Computed values

When SbIBr₂Cl₈ [#2] is calculated with DFT-HSE06, the calculated bandgap is 2.6 eV.